Computed values

| formula | symmetry | theory | remark | formation energy [eV/atom] |
|---|---|---|---|---|
| Co<sub>5</sub>CuGa<sub>4</sub> | P4/mmm | HSE | doubtful: it includes the strain energy of another functional's geometry | -0.1 |